Calculations on the recoil ejection of S from the surface of copper (110) (clean starting surface, added sulfur coverage 2.8 nm⁻²) (S recoil perpendicular to and away from the surface, outermost site, 5 S–Cu surface bonds, cell area 0.72 nm², 0 K) with r²SCAN yield a mean length of its S-Cu bonds to the surface (before the kick) of 2.35 Å, a Bader charge of the kicked S (before the kick) of -0.73 e and a mean Bader charge of the Cu bonded to it (before the kick) of 0.13 e.